Computed values

At the one-shot HSE06 on r2SCAN+rVV10 orbitals and geometries level, a free-standing (001) film of 6 cation layers cut from polar orthorhombic (Pca21) HfO2 (polar axis c, 1×2 cell, with 1 × (F⁻ added on the positive face and O replaced by F on the negative face) per 52 Å² cell) (remark: not checked against measurements; the k-mesh can miss a band edge) shows an electron affinity (from the bulk band edge, polarization's negative face) of 2.45 eV.
According to HSE06 on r2SCAN+rVV10 geometries, a vacuum-separated Hf0.5Zr0.5O2 (011) slab containing 8 cation planes and constructed from the non-centrosymmetric orthorhombic structure (space group Pca2_1) (polar direction c, Hf/Zr/Hf/Zr plane sequence, per 37 Å² cell the positive face gains 2 F⁻ and the negative face has as many O replaced with F) (remark: not checked against measurements; it may have no barrier to the lower form; only metastable; the k-mesh can miss a band edge) has an electron affinity (from the bulk band edge, polarization's positive face) of 1.14 eV and an electron affinity (from the bulk band edge, polarization's negative face) of 0.88 eV.
At the one-shot HSE06 on r2SCAN+rVV10 orbitals and geometries level, the 6-cation-layer brookite TiO2(001) slab in vacuum (indexing cell: 9.2 × 5.4 × 5.1 Å, surface substitution: O → 2 Cl, count on each face: 1 per 50 Å² cell) (remark: not checked against measurements; one-shot gaps come out too wide in this compound; the k-mesh can miss a band edge) shows an electron affinity (from the bulk band edge, mean of both faces) of 4.98 eV.
According to one-shot HSE06 on r2SCAN+rVV10 orbitals and geometries, a vacuum-separated ZrO2 (011) slab containing 6 cation planes and constructed from the non-centrosymmetric orthorhombic structure (space group Pca2_1) (polar axis along c, clean surfaces) (remark: not checked against measurements; it may have no barrier to the lower form; only metastable; the k-mesh can miss a band edge) has an electron affinity (from the bulk band edge, polarization's positive face) of 1.09 eV and an electron affinity (from the bulk band edge, polarization's negative face) of 2.16 eV.
According to one-shot HSE06 on r2SCAN+rVV10 orbitals and geometries, a β-Ga2O3 film (C2/m phase, (010) orientation, free-standing, 9 cation layers) (Miller indices referred to a 12.2 × 3.0 × 5.8 Å cell, clean surface) (remark: not checked against measurements; the k-mesh can miss a band edge) has an electron affinity (from the bulk band edge, mean of both faces) of 5.14 eV.
At the one-shot HSE06 on r2SCAN+rVV10 orbitals and geometries level, a free-standing (110) film of 6 cation layers cut from rutile (P42/mnm) TiO2 (2×1 cell, bare, doped with 1 Al for Ti and 1 F for O per 38 Å² cell, dopants in the outermost cation layer) (remark: not checked against measurements; one-shot gaps come out too wide in this compound; the k-mesh can miss a band edge) shows an electron affinity (face near the dopants) of 4.29 eV, an electron affinity (far face) of 4.37 eV and a calculated band gap (counting any surface states) of 3.90 eV.
According to one-shot HSE06 on r2SCAN+rVV10 orbitals and geometries, a substrate-free film with 7 layers of cations cut parallel to (010) from a theta-phase Al2O3 crystal (C2/m) (Miller indices referred to a 11.8 × 2.9 × 5.6 Å cell, clean surface) (remark: not checked against measurements; the k-mesh can miss a band edge) has an electron affinity (from the bulk band edge, mean of both faces) of 2.88 eV.